Calculated properties

Compound; System; Theory; Remark; ΔE_des of the gaseous product [eV]
hydroxylated α-cristobalite SiO2(101) with 4.9 single silanols per nm²; etch step (*O)3Si(OH) + HF(g) + H2O(g) → (*O)2SiF(OH) + *OH + H2O(g) (HF breaking the Si-O back bond, with H2O as the proton's relay), 1.63 nm² slab cell; ωB97M-V//r2SCAN+rVV10; "not checked against measurements; a better way to the gas may need less"; 0.47